| Compound | Method | Segregation energy relative to the bulk [eV] | Electron Schottky barrier shift ΔφBn [eV] |
|---|---|---|---|
| amorphous Ti0.62(Si,Ge)0.38 contact on Si0.5Ge0.5 (sample 3) with Sn in place of the plane-1 Si atom at site 1 (adjacent to 3 Ti, 2 Ge and 1 Si) | HSE06 (VASP, unrelaxed) | -0.418 | -0.0136 |
| As_Si at the a-Ti0.33Si0.67/Si contact (plane 3, site 1, 4 Si neighbours, sample 1) | HSE06 with spin–orbit coupling | -0.81 | -0.512 |